Compound, Symmetry, Functional, Effective mass of electrons [m_0]
Ag₂GeTe₃, No. 9, r2SCAN+rVV10, 0.09